DFT results

crystal; case; method; remark; ⟨d(S–Si)⟩ for bonds to the surface [Å]; mean Bader (QTAIM) charge of a molecule's largest adsorbed fragment [e]; Δμ per cell vs. the uninhibited surface (positive for positive end outward) [e Å]
clean NiSi(010) (Pnma setting, b the shortest axis); inhibitor layer of butanethiol (bound by BuSH → C4H9S* + H*), 0.9 molecules per nm² in a 1.13 nm² surface cell; r2SCAN+rVV10; the slab has a lower form; 2.33; -0.65; 0.39